Computed values

LaZnAl (110) surface in C2/m, 7.9 Å thick layer by GGA-PBEsol → electronic density of states near the Fermi level (within about 0.2 eV) 0.865 states/eV per atom
In$_2$Sn$_7$ (10-10) surface in P-31m, 9.9 Å thick layer by GGA-PBEsol (remark: doubtful: the cells may differ in a second way, such as a distortion that only some of them made, so their differences needn't come from the stated change) → surface formation energy 0.48 J m-2
Ga$_2$S$_2$Te in R-3m, freestanding sheet, N = 2 layers by r²SCAN-L → electronic density of states near the Fermi level (within about 0.2 eV) 0.234 states/eV per atom
SrCaScAg$_4$Ge$_3$ in I2$_1$2$_1$2$_1$ by r²SCAN → electronic density of states near the Fermi level (within about 0.4 eV) 0.421 states/eV per atom, formation energy referenced to the P-4m2 phases of Ca$_2$ScAg$_4$Ge$_3$ and Sr$_2$ScAg$_4$Ge$_3$ 2.900 meV per atom